DFT results

crystal, system, functional, remark, result
beta-silicon nitride, "magnesium substitutional on silicon (Mg_Si), spin state with total moment 1 μB for defect charge -1 and 0 μB for defect charge -2", HISS, -, mass-weighted displacement ΔQ between the charge states (-1/-2) 1.10 amu^½ Å; largest displacement of an atom between the charge states (-1/-2) 0.10 Å
amorphous Ga-Zn oxide (Ga:Zn = 2:1), "O atom (bonded to 3 Ga at 1.86 to 1.92 Å) (the 2nd highest in coupling of 3 such), defect-free, quenched sample 1", LAK on r2SCAN geometries, such values missed their lab check; a learned potential made the glass, quadrupole coupling C_Q of ¹⁷O 5.66 MHz
amorphous SiO₂ with 4.1 OH/nm², "reaction O-[C3H9Si]* + Ru(acac)2(CO)2 → O-Ru(acac)(CO)2* + [C3H9Si]acac (Ru(acac)2(CO)2 = bis(acetylacetonato)dicarbonylruthenium) at a full inhibitor layer of (dimethylamino)trimethylsilane (bound by SiMe3(NMe2) + H* → SiC3H9* + C2H7N; 2.8 per nm²), less one molecule per cell,, supercell area 1.45 nm², p_gas = 10 Pa", transition-state theory on optB88-vdW//r2SCAN+rVV10, not checked against measurements; a higher saddle may lie on the way; crowded by its periodic images; one patch of a glass that a learned potential made; the slab has a lower form; with estimated vibrations, "log10 of the net rate per site in s⁻¹, ignoring competing reactions (150 °C) -28.0; log10 of the net rate per site in s⁻¹, ignoring competing reactions (250 °C) -23.4; log10 of the net rate per site in s⁻¹, ignoring competing reactions (350 °C) -20.2"
gas-phase abstraction reaction of O atoms with SiHCl₃ to give SiCl₃ and OH, -, r2SCAN-D4//ωB97X-D3(BJ), the same calculation in ωB97M-V missed its lab check on activation energies, "activation enthalpy at 298 K (from separated reactants, triplet path) -27.3 kJ/mol"
amorphous sp²-bonded BN, "reaction B-N + NH3 → B-NH2 + H-N of one molecule with one B-N bond, at one 1.46 Å bond picked as typical, with the attacked B bonded to 3 N, and the leaving N to 3 B at angles of 106° and 128° to the bond, with the molecule beside it, before it reacts", r2SCAN+rVV10, the glass is a bond-switching model; other bonds change too; the molecule is no longer intact at the start, distance from the attacked B to the leaving N 3.62 Å; distance from the attacked B to the molecule's N 1.54 Å; distance from the molecule's N to the transferred H 1.02 Å; distance from the leaving N to the transferred H 2.96 Å
amorphous phase of In-Ga-Zn-O with 2:2:1 cation stoichiometry, "Ga atom (bonded to 4 O at 1.81 to 1.87 Å) (the higher in coupling of 2 such), sample 3, generated by quenching, no defect introduced", r2SCAN with semicore states, such values missed their lab check; a learned potential made the glass, quadrupole coupling C_Q of ⁷¹Ga -14.4 MHz
"shorted FeCAP made of (001)-oriented Pca21 Hf₀.₅Zr₀.₅O₂ and (111)-oriented, tantalum-terminated TaN electrodes", "8 cation planes thick, ordered alloy, rock-salt TaN strained to fit the film, abrupt single-domain model, polarization counted from cubic fluorite, polarized from bottom to top, with one O vacancy in the outermost layer at the top interface, one per 79 Å², neutral cell, planes counted from the interface that the polarization points away from", r2SCAN+rVV10, not checked against measurements; an electrode reconstructed, out-of-plane polar cation-anion offset in cation plane 2 0.30 Å; out-of-plane polar cation-anion offset in cation plane 3 0.31 Å; out-of-plane polar cation-anion offset in cation plane 4 0.32 Å; out-of-plane polar cation-anion offset in cation plane 5 0.32 Å; out-of-plane polar cation-anion offset in cation plane 6 0.33 Å; out-of-plane polar cation-anion offset in cation plane 7 0.32 Å
product complex of the gas-phase reaction Hf(CH3O)(MeCp)2(CH3) + Si(OH)(NH2)3 → Hf(OSi(NH2)3)(MeCp)2(CH3) + CH3OH, singlet; second reactant: a molecular model of a silanol on nitride; surface modeled: silicon nitride, ωB97X-D3(BJ), -, entropy at 298 K and 1 bar relative to the separated reactants -179.0 J/(mol K); total Hirshfeld charge on the first reactant's atoms 0.06 e